A loss peak (mostly the Si-H stretch of SiH2 bonded to N and O) in the infrared difference spectrum (after less before, reacting groups only, field normal to the surface, 20 cm-1 line width) of the step O-H* + O-SiH2(NEt2)* → (O)2SiH2* + HNEt2 (earlier: SiH2(NEt2)2 binds at O-H and loses NEt2 as HNEt2) on InGaZnO4 (amorphous, surface OH: 6.9 nm⁻²) (in-plane cell area of 1.2 nm²) was studied in r2SCAN+rVV10 (remark: not checked against measurements; one small patch, and a learned potential made the glass; the product may have lower forms), where its IR intensity loss per cell (equivalent single line of the same peak height) equals 44 km/mol.